We ran r2SCAN on the Mn_Si defect in 3C-carborundum in F4̄3m (charge +1, 2 unpaired electrons) and found that its diagonal element of the isotropic on-site force-constant matrix of Mn is 22.5 eV/Å².